r2SCAN predicts that an O atom (bonded to 2 In and 2 Zn; 3.92 Å from the defect) at interstitial H (charge +1; as a hydroxyl; nearest metals In at 2.4 Å, In at 2.6 Å, Ga at 2.9 Å, Ga at 3.0 Å and Zn at 3.2 Å) in low-density amorphous structure of InGaZnO₄ at 5.24 grams per cubic centimetre (remark: such values missed their lab check; a learned potential made the glass) has a ¹⁷O quadrupolar coupling constant C_Q of 1.58 MHz and an asymmetry ηQ of the quadrupole coupling tensor of 0.58.
LAK on r²SCAN geometries predicts that an O atom (bonded to 2 Ga and 1 Zn; 3.90 Å from the defect) at interstitial H (charge +1; as a hydroxyl; nearest metals Zn at 2.4 Å, Zn at 2.4 Å, Zn at 2.5 Å, Ga at 2.6 Å and Ga at 2.7 Å) in a-GaZnO (Ga:Zn = 1:1) (remark: such values missed their lab check; a learned potential made the glass; includes a lasting rearrangement of the glass) has a ¹⁷O quadrupolar coupling constant C_Q of 5.41 MHz.
HSE06 on r²SCAN geometries gives an O atom (bonded to 4 Ga; 3.84 Å from the defect) at interstitial H (charge +1; as a hydroxyl; nearest metals Ga at 2.4 Å, Ga at 2.5 Å, In at 2.7 Å, Ga at 2.8 Å and Ga at 3.0 Å) in a-InGaO (In:Ga = 1:5) (remark: such values missed their lab check; a learned potential made the glass) a ¹⁷O quadrupolar coupling constant C_Q of 3.19 MHz.
LAK on r²SCAN geometries gives an O atom (bonded to 2 In and 2 Ga; to 2 In and 1 Ga without the defect; 2.62 Å from the defect) at an O vacancy holding one H (charge -1; as H on metal; the missing O was bonded to 2 In and 1 Ga; nearest metals Ga at 1.6 Å, In at 1.9 Å, In at 2.3 Å, In at 3.2 Å and Zn at 3.3 Å) in amorphous oxide with a metal composition of In:Ga:Zn = 1:2:1 (remark: such values missed their lab check; a learned potential made the glass; metals trap two of the electrons, and in HSE06 such forms are almost never as stable as charge +1) a ¹⁷O quadrupolar coupling constant C_Q of -3.56 MHz.
r2SCAN gives an O atom (of a hydroxyl; neighbours In at 2.10 Å (which has 4 O), In at 2.26 Å (6 O); H at 0.979 Å; 0.98 Å from the defect) at interstitial H (charge +1; as a hydroxyl; nearest metals Zn at 2.5 Å, Zn at 2.6 Å, In at 2.6 Å, In at 2.6 Å and In at 2.8 Å) in amorphous oxide with a metal composition of In:Ga:Zn = 5:1:6 (remark: such values missed their lab check; a learned potential made the glass; the sign means little, as η is near 1) a ¹⁷O quadrupolar coupling constant C_Q of 6.41 MHz and an asymmetry ηQ of the quadrupole coupling tensor of 0.88.
HSE06 on r²SCAN geometries gives an O atom (bonded to 2 Ga and 1 Zn; 2.94 Å from the defect) at an O vacancy holding two H (charge +2; as one H on metal and a hydroxyl; the missing O was bonded to 3 Ga; nearest metals Ga at 1.8 Å, Ga at 1.9 Å, Ga at 2.2 Å, Ga at 3.4 Å and Ga at 3.7 Å) in a-GaZnO (Ga:Zn = 5:1) (remark: such values missed their lab check; a learned potential made the glass) a ¹⁷O quadrupolar coupling constant C_Q of 6.13 MHz.
r2SCAN gives an O atom (bonded to 1 In, 1 Ga and 2 Zn; 3.10 Å from the defect) at an O vacancy holding one H (charge -1; as H on metal; the missing O was bonded to 1 Ga and 2 Zn; nearest metals Zn at 1.6 Å, Zn at 1.9 Å, Ga at 2.0 Å, Zn at 2.9 Å and Ga at 3.3 Å) in amorphous In-Ga-Zn oxide (In:Ga:Zn = 1:1:2) (remark: such values missed their lab check; a learned potential made the glass; it may ionize in a larger cell; metals trap two of the electrons, and in HSE06 such forms are almost never as stable as charge +1) a ¹⁷O quadrupolar coupling constant C_Q of 3.17 MHz and an asymmetry ηQ of the quadrupole coupling tensor of 0.73.
LAK on r²SCAN geometries predicts that an O atom (bonded to 1 In, 1 Ga and 2 Zn; 2.95 Å from the defect) at an O vacancy holding one H (charge +1; as H on metal; the missing O was bonded to 1 In, 1 Ga and 1 Zn; nearest metals Ga at 2.0 Å, Zn at 2.3 Å, In at 2.7 Å, Zn at 3.3 Å and Zn at 3.5 Å) in amorphous oxide with a metal composition of In:Ga:Zn = 1:3:6 (remark: such values missed their lab check; a learned potential made the glass; includes a lasting rearrangement of the glass; the sign means little, as η is near 1) has a ¹⁷O quadrupolar coupling constant C_Q of -3.96 MHz.
LAK on r²SCAN geometries predicts that an O atom (bonded to 4 In; 3.49 Å from the defect) at interstitial H (charge -1; as a hydroxyl; nearest metals In at 2.6 Å, Ga at 2.7 Å, In at 2.7 Å, In at 3.1 Å and Zn at 3.2 Å) in amorphous oxide with a metal composition of In:Ga:Zn = 10:1:1 (remark: such values missed their lab check; a learned potential made the glass; metals trap two of the electrons, and in HSE06 such forms are almost never as stable as charge +1; includes a lasting rearrangement of the glass; the sign means little, as η is near 1) has a ¹⁷O quadrupolar coupling constant C_Q of -1.58 MHz.
r2SCAN predicts that an O atom (bonded to 1 Ga and 2 Zn; 3.65 Å from the defect) at an O vacancy holding one H (charge -1; as H on metal; the missing O was bonded to 2 Ga and 1 Zn; nearest metals Ga at 1.3 Å, Ga at 2.0 Å, Zn at 2.1 Å, Ga at 3.1 Å and Ga at 3.3 Å) in a-GaZnO (Ga:Zn = 2:1) (remark: such values missed their lab check; a learned potential made the glass; metals trap two of the electrons, and in HSE06 such forms are almost never as stable as charge +1) has a ¹⁷O quadrupolar coupling constant C_Q of 5.48 MHz and an asymmetry ηQ of the quadrupole coupling tensor of 0.88.
r2SCAN predicts that an O atom (bonded to 2 Ga and 1 Zn; 3.64 Å from the defect) at interstitial H (charge +1; as a hydroxyl; nearest metals Ga at 2.4 Å, Zn at 2.5 Å, Zn at 2.8 Å, Zn at 2.9 Å and Zn at 2.9 Å) in amorphous oxide with a metal composition of In:Ga:Zn = 1:3:2 (remark: such values missed their lab check; a learned potential made the glass) has a ¹⁷O quadrupolar coupling constant C_Q of 4.90 MHz and an asymmetry ηQ of the quadrupole coupling tensor of 0.45.
LAK on r²SCAN geometries predicts that an O atom (bonded to 1 In and 3 Zn; 3.37 Å from the defect) at interstitial H (charge -1; as H on metal; nearest metals Zn at 1.7 Å, Zn at 1.7 Å, Zn at 2.9 Å, In at 2.9 Å and Zn at 3.1 Å) in amorphous In-Zn oxide (In:Zn = 1:3) (remark: such values missed their lab check; a learned potential made the glass; usually not the lowest form at this charge) has a ¹⁷O quadrupolar coupling constant C_Q of 1.74 MHz.
r2SCAN gives an O atom (bonded to 2 In and 1 Ga at 1.81 to 2.45 Å) in amorphous oxide with a metal composition of In:Ga:Zn = 2:2:1 (defect-free, quenched sample 6) (remark: such values missed their lab check; a learned potential made the glass) a ¹⁷O quadrupolar coupling constant C_Q of 4.54 MHz and an asymmetry ηQ of the quadrupole coupling tensor of 0.22.
LAK on r²SCAN geometries gives an O atom (bonded to 1 In and 3 Zn; 2.62 Å from the defect) at an O vacancy holding two H (charge +2; as one H on metal and a hydroxyl; the missing O was bonded to 3 In and 1 Zn; nearest metals Zn at 1.9 Å, In at 2.2 Å, In at 2.2 Å, In at 2.7 Å and Zn at 3.3 Å) in a-InZnO (In:Zn = 1:1) (remark: such values missed their lab check; a learned potential made the glass; the structure isn't a minimum in HSE06) a ¹⁷O quadrupolar coupling constant C_Q of -2.18 MHz.
HSE06 on r²SCAN geometries gives an O atom (bonded to 3 In; 3.00 Å from the defect) at an O vacancy holding one H (charge -1; as H on metal; the missing O was bonded to 2 In and 1 Zn; nearest metals In at 1.6 Å, In at 2.1 Å, In at 2.2 Å, Zn at 2.6 Å and Zn at 3.1 Å) in amorphous In-Ga-Zn oxide (In:Ga:Zn = 3:1:1) (remark: such values missed their lab check; a learned potential made the glass; it may ionize in a larger cell; metals trap two of the electrons, and in HSE06 such forms are almost never as stable as charge +1) a ¹⁷O quadrupolar coupling constant C_Q of -3.83 MHz.
HSE06 on r²SCAN geometries predicts that an O atom (bonded to 3 Ga; to 1 In and 3 Ga without the defect; 3.89 Å from the defect) at interstitial H (charge -1; as a hydroxyl; nearest metals Ga at 2.3 Å, Ga at 2.5 Å, In at 2.7 Å, Ga at 2.9 Å and In at 3.1 Å) in amorphous In-Ga oxide (In:Ga = 1:2) (remark: such values missed their lab check; a learned potential made the glass; metals trap two of the electrons, and in HSE06 such forms are almost never as stable as charge +1) has a ¹⁷O quadrupolar coupling constant C_Q of 6.27 MHz.
LAK on r²SCAN geometries predicts that an O atom (bonded to 1 In and 2 Zn; 3.02 Å from the defect) at interstitial H (charge -1; as H on metal; nearest metals Zn at 1.7 Å, In at 2.0 Å, Zn at 3.0 Å, In at 3.0 Å and Zn at 3.5 Å) in amorphous oxide with a metal composition of In:Ga:Zn = 2:1:3 (remark: such values missed their lab check; a learned potential made the glass; usually not the lowest form at this charge) has a ¹⁷O quadrupolar coupling constant C_Q of 3.23 MHz.
r²SCAN with semicore states gives an O atom (bonded to 2 In, 1 Ga and 1 Zn at 1.83 to 2.35 Å) in amorphous oxide with a metal composition of In:Ga:Zn = 4:2:3 (defect-free, quenched sample 3) (remark: such values missed their lab check; a learned potential made the glass) a ¹⁷O quadrupolar coupling constant C_Q of -2.33 MHz.
LAK on r²SCAN geometries gives an O atom (bonded to 4 In; to 3 In without the defect; 2.95 Å from the defect) at an O vacancy holding one H (charge +1; as H on metal; the missing O was bonded to 3 In; nearest metals In at 2.2 Å, In at 2.2 Å, In at 2.3 Å, In at 3.8 Å and In at 3.8 Å) in amorphous In₂O₃ (a-In₂O₃) (remark: such values missed their lab check; a learned potential made the glass) a ¹⁷O quadrupolar coupling constant C_Q of -3.40 MHz.
HSE06 on r²SCAN geometries gives an O atom (bonded to 2 In and 1 Ga at 1.83 to 2.19 Å) in a-InGaO (In:Ga = 3:1) (defect-free, quenched sample 1) (remark: such values missed their lab check; a learned potential made the glass) a ¹⁷O quadrupolar coupling constant C_Q of 5.07 MHz.
r2SCAN predicts that an O atom (bonded to 1 In, 1 Ga and 2 Zn; 3.48 Å from the defect) at interstitial H (charge -1; as a hydroxyl; nearest metals Zn at 2.5 Å, Zn at 2.5 Å, Zn at 2.5 Å, Zn at 2.6 Å and Zn at 3.1 Å) in amorphous oxide with a metal composition of In:Ga:Zn = 1:1:4 (remark: such values missed their lab check; a learned potential made the glass; metals trap two of the electrons, and in HSE06 such forms are almost never as stable as charge +1) has a ¹⁷O quadrupolar coupling constant C_Q of 2.00 MHz and an asymmetry ηQ of the quadrupole coupling tensor of 0.85.
LAK on r²SCAN geometries predicts that an O atom (bonded to 4 In at 2.10 to 2.38 Å) in a-InZnO (In:Zn = 5:1) (defect-free, quenched sample 1) (remark: such values missed their lab check; a learned potential made the glass) has a ¹⁷O quadrupolar coupling constant C_Q of 2.04 MHz.
r2SCAN gives an O atom (bonded to 2 In and 1 Ga; 3.54 Å from the defect) at an O vacancy holding two H (charge +2; as one H on metal and a hydroxyl; the missing O was bonded to 2 In and 1 Ga; nearest metals Ga at 1.9 Å, In at 2.3 Å, In at 2.3 Å, Ga at 3.6 Å and In at 3.7 Å) in a-InGaO (In:Ga = 1:1) (remark: such values missed their lab check; a learned potential made the glass) a ¹⁷O quadrupolar coupling constant C_Q of 5.40 MHz and an asymmetry ηQ of the quadrupole coupling tensor of 0.13.
LAK on r²SCAN geometries predicts that an O atom (bonded to 1 Ga and 2 Zn; 3.21 Å from the defect) at interstitial H (charge +1; as a hydroxyl; nearest metals Ga at 2.5 Å, Zn at 2.6 Å, In at 2.7 Å, Zn at 2.8 Å and In at 3.0 Å) in amorphous oxide with a metal composition of In:Ga:Zn = 2:1:1 (remark: such values missed their lab check; a learned potential made the glass; includes a lasting rearrangement of the glass) has a ¹⁷O quadrupolar coupling constant C_Q of 3.74 MHz.
r2SCAN gives an O atom (bonded to 2 In and 2 Zn at 1.98 to 2.16 Å) in amorphous oxide with a metal composition of In:Ga:Zn = 3:1:2 (defect-free, quenched sample 4) (remark: such values missed their lab check; a learned potential made the glass) a ¹⁷O quadrupolar coupling constant C_Q of -2.65 MHz and an asymmetry ηQ of the quadrupole coupling tensor of 0.64.
LAK on r²SCAN geometries gives an O atom (bonded to 1 In and 2 Ga; 3.11 Å from the defect) at interstitial H (charge +1; as a hydroxyl; nearest metals Ga at 2.4 Å, In at 2.7 Å, Ga at 2.8 Å, Ga at 3.0 Å and In at 3.2 Å) in a-InGaO (In:Ga = 2:1) (remark: such values missed their lab check; a learned potential made the glass) a ¹⁷O quadrupolar coupling constant C_Q of 2.14 MHz.
HSE06 on r²SCAN geometries gives an O atom (bonded to 3 In and 1 Zn; 2.84 Å from the defect) at interstitial H (charge -1; as H on metal; nearest metals In at 1.8 Å, In at 2.0 Å, In at 3.0 Å, Ga at 3.0 Å and Zn at 3.2 Å) in amorphous oxide with a metal composition of In:Ga:Zn = 2:1:2 (remark: such values missed their lab check; a learned potential made the glass; usually not the lowest form at this charge) a ¹⁷O quadrupolar coupling constant C_Q of 2.46 MHz.
r2SCAN predicts that an O atom (bonded to 3 Ga; 3.58 Å from the defect) at interstitial H (charge -1; as a hydroxyl; nearest metals Zn at 2.5 Å, Ga at 2.5 Å, Ga at 2.6 Å, Ga at 2.8 Å and Ga at 3.2 Å) in amorphous oxide with a metal composition of In:Ga:Zn = 2:3:1 (remark: such values missed their lab check; a learned potential made the glass; metals trap two of the electrons, and in HSE06 such forms are almost never as stable as charge +1) has a ¹⁷O quadrupolar coupling constant C_Q of 5.40 MHz and an asymmetry ηQ of the quadrupole coupling tensor of 0.35.